Calculated properties

With a collision-limit estimate on PBE0-D3(BJ), we obtain for the gas-phase reaction MoCl5(SMe2) → MoCl5 + Me2S (remark: not checked against measurements) a log10 of an upper bound on the high-pressure rate constant in s⁻¹ at 200 °C of 8.8, a log10 of an upper bound on the high-pressure rate constant in s⁻¹ at 300 °C of 10.4 and a log10 of an upper bound on the high-pressure rate constant in s⁻¹ at 400 °C of 11.6. With a collision-limit estimate on ωB97M-V//PBE0-D3(BJ), we obtain for the gas-phase reaction Te(OMe)2 → Te(OMe) + OMe (remark: not checked against measurements) a log10 of an upper bound on the high-pressure rate constant in s⁻¹ at 200 °C of -6.3, a log10 of an upper bound on the high-pressure rate constant in s⁻¹ at 300 °C of -1.9 and a log10 of an upper bound on the high-pressure rate constant in s⁻¹ at 400 °C of 1.1. Calculations on the gas-phase reaction HfCpCl3 → HfCpCl2 + Cl with a collision-limit estimate on PBE0-D3(BJ) (remark: not checked against measurements) yield a log10 of an upper bound on the high-pressure rate constant in s⁻¹ at 200 °C of -35.4, a log10 of an upper bound on the high-pressure rate constant in s⁻¹ at 300 °C of -26.1 and a log10 of an upper bound on the high-pressure rate constant in s⁻¹ at 400 °C of -19.6. Calculations on the gas-phase reaction GeMe3(hmds) → GeMe3 + hmds (hmds: bis(trimethylsilyl)amido) with a collision-limit estimate on r²SCAN-D4//PBE0-D3(BJ) (remark: not checked against measurements) yield a log10 of an upper bound on the high-pressure rate constant in s⁻¹ at 200 °C of -16.9, a log10 of an upper bound on the high-pressure rate constant in s⁻¹ at 300 °C of -10.3 and a log10 of an upper bound on the high-pressure rate constant in s⁻¹ at 400 °C of -5.6. With a collision-limit estimate on CCSD(T)//PBE0-D3(BJ), we obtain for the gas-phase reaction [GeH2]2 → 2 GeH2 (remark: not checked against measurements) a log10 of an upper bound on the high-pressure rate constant in s⁻¹ at 200 °C of -3.6, a log10 of an upper bound on the high-pressure rate constant in s⁻¹ at 300 °C of -0.1 and a log10 of an upper bound on the high-pressure rate constant in s⁻¹ at 400 °C of 2.4. With a collision-limit estimate on ωB97M(2)//PBE0-D3(BJ), we obtain for the gas-phase reaction [InH2I]2 → 2 InH2I (remark: not checked against measurements) a log10 of an upper bound on the high-pressure rate constant in s⁻¹ at 200 °C of 5.7, a log10 of an upper bound on the high-pressure rate constant in s⁻¹ at 300 °C of 7.9 and a log10 of an upper bound on the high-pressure rate constant in s⁻¹ at 400 °C of 9.4. With a collision-limit estimate on ωB97M-V//PBE0-D3(BJ), we obtain for the gas-phase reaction [InMe2(SH)]2 → 2 InMe2(SH) (remark: not checked against measurements) a log10 of an upper bound on the high-pressure rate constant in s⁻¹ at 200 °C of 5.0, a log10 of an upper bound on the high-pressure rate constant in s⁻¹ at 300 °C of 7.7 and a log10 of an upper bound on the high-pressure rate constant in s⁻¹ at 400 °C of 9.6. Calculations on the gas-phase reaction AlCl3(NCMe) → AlCl3 + MeCN (NCMe: acetonitrile) with a collision-limit estimate on r²SCAN-D4//PBE0-D3(BJ) (remark: not checked against measurements) yield a log10 of an upper bound on the high-pressure rate constant in s⁻¹ at 200 °C of 3.9, a log10 of an upper bound on the high-pressure rate constant in s⁻¹ at 300 °C of 6.3 and a log10 of an upper bound on the high-pressure rate constant in s⁻¹ at 400 °C of 7.9. With a collision-limit estimate on PBE0-D3(BJ), we obtain for the gas-phase reaction MoMeCl5 → MoCl5 + Me (remark: not checked against measurements; at the collision or kT/h limit) a log10 of an upper bound on the high-pressure rate constant in s⁻¹ at 200 °C of 13.0 and a log10 of an upper bound on the high-pressure rate constant in s⁻¹ at 300 °C of 13.1. Calculations on the gas-phase reaction InH3(NH2Me) → InH3 + MeNH2 with a collision-limit estimate on PBE0-D3(BJ) (remark: not checked against measurements) yield a log10 of an upper bound on the high-pressure rate constant in s⁻¹ at 200 °C of 7.6, a log10 of an upper bound on the high-pressure rate constant in s⁻¹ at 300 °C of 9.2 and a log10 of an upper bound on the high-pressure rate constant in s⁻¹ at 400 °C of 10.3. With a collision-limit estimate on r²SCAN-D4//PBE0-D3(BJ), we obtain for the gas-phase reaction SeCl(OiPr) → SeCl + OiPr (remark: not checked against measurements) a log10 of an upper bound on the high-pressure rate constant in s⁻¹ at 200 °C of -6.3, a log10 of an upper bound on the high-pressure rate constant in s⁻¹ at 300 °C of -2.0 and a log10 of an upper bound on the high-pressure rate constant in s⁻¹ at 400 °C of 1.0. With a collision-limit estimate on ωB97M-V//PBE0-D3(BJ), we obtain for the gas-phase reaction WPhCl5 → WCl5 + Ph (remark: not checked against measurements; spin-orbit coupling is treated only roughly) a log10 of an upper bound on the high-pressure rate constant in s⁻¹ at 200 °C of 6.4, a log10 of an upper bound on the high-pressure rate constant in s⁻¹ at 300 °C of 8.7 and a log10 of an upper bound on the high-pressure rate constant in s⁻¹ at 400 °C of 10.2.